PET-OMat-S (machine-learned potential) run on Sr4In2PN (Amm2) (remark: without LO-TO splitting) finished: ω_max(Γ) = 340 cm⁻¹
PBEsol run on ordered InP0.5As0.5(11-20) slab (P3m1), t_film = 4.2 Å finished: average nearest-neighbor distance ⟨d_NN⟩ = 2.512 Å, extent of the slab's atomic coordinates along the surface normal = 2.782 Å, shortest interatomic distance = 2.483 Å
PBEsol run on Ti2CS MAX phase(11-20) slab, t_film = 6.3 Å finished: average nearest-neighbor distance ⟨d_NN⟩ = 2.140 Å, extent of the slab's atomic coordinates along the surface normal = 5.428 Å, shortest interatomic distance = 2.042 Å
vdW-DF-cx run on ordered Zr0.5Ti0.5O2(001) slab (P2_1), t_film = 10.1 Å (remark: doubtful: it includes the strain energy of another functional's geometry) finished: γ_surf = 2.62 J m-2
PBEsol run on Co3Ga(0001) slab (P6_3/mmc), t_film = 4.0 Å finished: total magnetic moment per atom = 1.14 Bohr magnetons per atom
HSE06 run on I-Cu2WS4 (I-42m), sheet, 3 layers finished: electron affinity = 4.08 eV
PBEsol run on ordered AlP0.5As0.5(11-20) slab (P3m1), t_film = 7.9 Å finished: VBM depth below vacuum = 5.69 eV
PET-OMAD-S (machine-learned potential) run on In2BAs3(100) slab (Imm2), t_film = 3.9 Å finished: γ_surf = 0.42 J m-2
LDA run on Pt finished: density of states within about 0.2 eV of the Fermi energy = 1.865 states/eV per atom, mean carrier speed at the Fermi energy = 4.166 10⁵ m/s
r²SCAN run on Hf2CN (R-3m) finished: density of states within about 0.4 eV of the Fermi energy = 0.219 states/eV per atom
PBEsol+D3(BJ) run on Ga2AlAs2Sb (P3m1) finished: computed energy of the lowest unoccupied state relative to the highest occupied state = 0.000 eV
PBE run on Zr5C2N3 (R-3m) (remark: doubtful: it includes the strain energy of another functional's geometry) finished: formation energy = -1.43 eV per atom
PBEsol run on fluorite-type CoSi2 (Fm-3m) finished: density of states within about 0.2 eV of the Fermi energy = 0.338 states/eV per atom, mean carrier speed at the Fermi energy = 7.565 10⁵ m/s
revPBE+D3(BJ) run on CuO(101) slab (P4_2/mmc), t_film = 5.1 Å finished: workfunction = 5.56 eV [experimental value: CuO (C2/c): work function 5.34 eV (photoemission)]
PBE run on rock-salt SnP (Fm-3m), (001) surface, 5.6 Å film finished: computed bandgap energy = 0.00 eV
HSE06 run on GeCrTe3, sheet finished: VBM depth below vacuum = 5.19 eV
SCAN run on Si4GeC3 (P-43m) (remark: doubtful) finished: density of states within about 0.4 eV of the Fermi energy = 0.081 states/eV per atom
PBE run on AgAl, (11-20) film, about 9 Å thick, with Ga for the outermost Al (remark: doubtful) finished: density of states within about 0.2 eV of the Fermi energy = 0.314 states/eV per atom
PET-MAD-S 1.6 (machine-learned potential) run on 1T-PtSe2 (P-3m1), neutral Se vacancy, 27-atom cell, Se-rich (remark: doubtful: it includes the strain energy of another functional's geometry) finished: E_f = 2.04 eV
PBE run on Li2TaNbS6 (R3) finished: a = 6.320 Å, unit-cell edge length c = 16.91 Å, mass per unit volume = 4.089 g/cc, average nearest-neighbor distance ⟨d_NN⟩ = 2.375 Å, mean separation ⟨d⟩ between lithium and its 6 closest neighbors = 2.595 Å
PBE run on Mg2ZnO3 (C2/m) finished: volume = 9.8 Å3/atom
PBE run on ZrTiN2O(010) slab (Cc), t_film = 8.1 Å finished: VBM depth below vacuum = 5.71 eV
PBEsol run on PtPdTe4(010) slab (P2_1/c), t_film = 6.8 Å finished: average nearest-neighbor distance ⟨d_NN⟩ = 2.675 Å, extent of the slab's atomic coordinates along the surface normal = 5.083 Å, shortest interatomic distance = 2.658 Å
PBEsol run on ScCd3, thin (0001)-oriented layer, roughly 7 angstroms thick finished: workfunction = 4.07 eV
PBE+D3(BJ) run on Hf2ZrTaSe8 (P2/m) finished: density of states within about 0.4 eV of the Fermi energy = 0.273 states/eV per atom
PBEsol run on K4HgP2 (R-3m), Ba substituting for K (9-fold site), under +0.8% of biaxial strain in the (0001) plane, 6.25% Ba (remark: doubtful: the moment doesn't fit the electron count, so bands are partly filled on this k-mesh) finished: net magnetic moment of the simulation cell (spin only) = 0.750 Bohr magnetons, largest local spin magnetic moment μ_spin = 0.018 Bohr magnetons
PW91 run on Zn2GeSiN4 (Pc) finished: computed max. energy gap near E_F = 2.743 eV, computed energy of the lowest unoccupied state relative to the highest occupied state = 2.743 eV
r²SCAN run on Ga6P3Sb2As (C2) finished: computed bandgap energy = 0.77 eV
HSEsol run on Al2PSb (P3m1), (11-20) surface, 6.1 Å film finished: computed minimum direct energy gap = 1.448 eV
rev-vdW-DF2 run on TiPt2S2Se4 (Cm), two-dimensional (2D) nanosheet, 1-layer slab (remark: doubtful: it includes the strain energy of another functional's geometry) finished: formation energy = -0.58 eV per atom
PBE run on SnSiGe2O8 (P-1) finished: elastic-constant Debye temperature T_D = 688.2 K
MACE-MPA-0 (machine-learned potential) run on B1 GeC finished: shear modulus (VRH average) = 98.15 GPa, modulus of elasticity (Hill average) = 246.6 GPa, C11 = 259.9 GPa, C12 = 123.1 GPa, C44 = 125.0 GPa